1. sodium cadmium zirconium oxide Na2CdZrO4 (I-4): r²SCAN (remark: doubtful) directionally averaged hole effective mass (harmonic mean) 2.277 m_e
2. BaZnTe2O7 (Ama2), (001) plane strained biaxially by -1%: MACE-MPA-0 (machine-learned potential) lowest optical-branch frequency at the BZ center (negative for an imaginary mode) 49.83 cm-1
3. ZnSiN2 (R3m): PBEsol computed minimum direct energy gap 0.728 eV
4. CsSbS2 (R3m): mTASK directionally averaged hole effective mass (harmonic mean) 1.546 m_e